DFT results

Crystal & System & Functional & Remark & Result \\
\hline
reaction Mo((CH3)3CN)2(N(CH3)2)2* → Mo((CH3)3CN)2(CH3NCH2)(N(CH3)2)* + H* on Mo(111) & - & RPBE//rev-vdW-DF2 & this method puts whole depositions too far uphill & energy of reaction with all species adsorbed separately -0.71 eV \\
Al(CH$_3$)$_2$Cl* → Al(CH$_3$)$_2$* + Cl* on Al/Rh-terminated RhAl(110) & - & r2SCAN+rVV10//rev-vdW-DF2 & this method puts whole depositions too far uphill & energy of reaction with all species adsorbed separately -0.01 eV \\
W (110), bare & reaction HfCl4 → HfCl4* (between the inhibitors) at a full inhibitor layer of butyl(dimethylamino)dimethylsilane (bound by SiMe2(nBu)(NMe2) → SiC8H20N* + ½ H2; 2.0 per nm²), less one molecule per cell,, 1.48 nm² cell & rev-vdW-DF2//r2SCAN+rVV10 & not checked against measurements & reaction energy to the adsorbed products, relative to the separated reactants -2.49 eV \\
acetylacetonate release RuO(acac)* → RuO* + acac* on ruthenium (10$\bar{1}$5) & acac: acetylacetonate & rev-vdW-DF2 & this method puts whole depositions too far uphill & energy of reaction with all species adsorbed separately -0.41 eV \\
a-SiO$_2$ slab with 4.1 surface OH per nm² & reaction [C5H9O2]* + Ru(tmm)(CO)3 → [C5H9O2]Ru(tmm)(CO)2* + CO (Ru(tmm)(CO)3 = tricarbonyl(trimethylenemethane)ruthenium) at a full inhibitor layer of pivalic acid (bound by tBuCOOH + OH* → C5H9O2* + H2O; 2.8 per nm²), less one molecule per cell,, 1.45 nm² cell & optB88-vdW//r2SCAN+rVV10 & not checked against measurements; one patch of a glass that a learned potential made; the slab has a lower form & reaction energy to the adsorbed products, relative to the separated reactants 0.55 eV; reaction energy from the separated reactants to the separated products 0.79 eV \\
surface reaction CH$_3$CH$_2$CH$_3$(ads) → CH$_3$CHCH$_3$(ads) + H(ads) on C49-TiSi$_2$(021) with Si termination (lattice parameters a < c < b) & - & rev-vdW-DF2 & not checked against measurements & energy of reaction with all species adsorbed separately -0.37 eV \\
a-TiO$_2$ slab with 4.1 surface OH per nm² & reaction MoF6 → MoF5* + F*, 1.46 nm² cell & r2SCAN+rVV10 & not checked against measurements; one patch of a glass that a learned potential made & annealed-surface reaction energy, separated reactants to adsorbed products -1.30 eV \\
the reaction CH3CNCH3* → CH3CNCH2* + H* on Al-terminated θ-CuAl2(001) & - & r2SCAN+rVV10//rev-vdW-DF2 & not checked against measurements & energy of reaction with all species adsorbed separately 0.32 eV \\
conversion of adsorbed H$_2$O and adsorbed iodine into adsorbed HI and adsorbed OH on Co(0001) & - & rev-vdW-DF2 & not checked against measurements & energy of reaction with all species adsorbed separately 1.40 eV \\
bond scission of adsorbed NHN that gives NH* and N* on rhodium (111) & - & rev-vdW-DF2 & not checked against measurements & energy of reaction with all species adsorbed separately -1.49 eV \\
elementary step Al(CH$_3$)$_3$* + * → Al(CH$_3$)$_2$* + CH$_3$* on Ni(111) & - & RPBE//rev-vdW-DF2 & this method puts whole depositions too far uphill & energy of reaction with all species adsorbed separately -0.39 eV \\
bond scission of adsorbed CH$_3$C(N)NC(CH$_2$)O that gives CH$_3$C(N)NCCH$_2$* and O* on copper (111) & - & r2SCAN+rVV10//rev-vdW-DF2 & not checked against measurements & energy of reaction with all species adsorbed separately 0.97 eV \\
the reaction cyclo[CH(CH2CH3)CH2CH2CH2CH2]* → cyclo[C(CH2CH3)CH2CH2CH2CH2]* + H* on Ir(211) & - & RPBE//rev-vdW-DF2 & not checked against measurements & energy of reaction with all species adsorbed separately -0.19 eV \\
the reaction BBB* → B2* + B* on Si-terminated tetragonal WSi2(112) & - & optB88-vdW//rev-vdW-DF2 & not checked against measurements; an adsorbed atom has sunk below the surface & energy of reaction with all species adsorbed separately 0.19 eV \\
*AlH → *Al + *H on the mixed Al/Sc-terminated Al$_3$Sc(111) surface & - & rev-vdW-DF2 & this method puts whole depositions too far uphill & energy of reaction with all species adsorbed separately -0.26 eV \\
hydroxylated α-Al2O3(0001), with 15.3 bridging OH per nm² & reaction O-AlMe2* → O-Al(CH2)* + CH4 (hydrogen transfer between ligands; following O-H* + AlMe3 → O-AlMe2* + CH4; the grafted Al is bonded to one O and one OH of the surface), 1.37 nm² cell & r2SCAN+rVV10 & not checked against measurements & E$_{rxn}$ to fully separated products 2.05 eV; reaction energy with products still adsorbed 1.85 eV; energy of desorption of the gaseous product 0.20 eV \\
reaction Ti(N(CH3)2)(Cp)* → Ti(Cp)* + N(CH3)2* on Al-terminated γ-TiAl(110) & - & optB88-vdW//rev-vdW-DF2 & this method puts whole depositions too far uphill & energy of reaction with all species adsorbed separately 0.12 eV \\
TaF$_2$* + NH$_3$* formation from Ta(NH$_3$)F$_2$* on the (10$\bar{1}$1) plane of ε-TaN with a terminating N layer & - & optB88-vdW//rev-vdW-DF2 & this method puts whole depositions too far uphill & energy of reaction with all species adsorbed separately -0.42 eV \\